{"compound": "trigonal PtCo2", "space_group": "#164", "system": "biaxially strained by +1% in the (0001) plane", "method": "MACE-MPA-0 (machine-learned potential)", "E_strain [meV/atom]": 3.722, "average in-plane stress (tensile positive) [GPa]": 4.481}
{"compound": "tetragonal Fe2Ni5Mn", "space_group": "#139", "system": "biaxially strained by -1% in the (001) plane", "method": "MACE-MPA-0 (machine-learned potential)", "E_strain [meV/atom]": 1.982, "average in-plane stress (tensile positive) [GPa]": -2.843}
{"compound": "cubic AlTlCs2Cl6", "space_group": "#225", "system": "biaxially strained by +0.75% in the (111) plane", "method": "PET-OMat-S+D3(BJ) (machine-learned potential)", "E_strain [meV/atom]": 0.281, "average in-plane stress (tensile positive) [GPa]": 0.192}
{"compound": "monoclinic Al4PAsSb2", "space_group": "#8", "system": "+3% [001] uniaxial strain, lateral dimensions fixed", "method": "DFT-PBEsol", "E_strain [meV/atom]": 7.855, "applied uniaxial stress (σ > 0 for tension) [GPa]": 3.321}
{"compound": "beta-indium monoselenide", "system": "biaxially strained by -1% in the (0001) plane", "method": "r²SCAN+D3(BJ)", "E_strain [meV/atom]": 1.686, "average in-plane stress (tensile positive) [GPa]": -0.889}
{"compound": "β-lithium phosphate", "system": "[100] axis strained uniaxially by -2%", "method": "PET-OMat-S (machine-learned potential)", "E_strain [meV/atom]": 1.215, "applied uniaxial stress (σ > 0 for tension) [GPa]": -1.925}
{"compound": "β-lead dioxide", "space_group": "#136", "system": "strained +1.5% in shear between [001] and [110]", "method": "DFT-r2SCAN", "E_strain [meV/atom]": 0.485, "τ_shear [GPa]": 0.711}
{"compound": "orthorhombic HgCdSeTe", "space_group": "#25", "system": "biaxially strained by +2% in the (010) plane", "method": "vdW-DF2", "E_strain [meV/atom]": 4.989, "average in-plane stress (tensile positive) [GPa]": 1.079}
{"compound": "stannite CdCu2SiTe4", "system": "biaxially strained by -3% in the (100) plane", "method": "DFT (LDA)", "E_strain [meV/atom]": 10.29, "average in-plane stress (tensile positive) [GPa]": -2.065}
{"compound": "beta-mercury sulfide", "system": "[110] axis strained uniaxially by +2.4%", "method": "DFT-r2SCAN", "E_strain [meV/atom]": 1.864, "applied uniaxial stress (σ > 0 for tension) [GPa]": 1.004}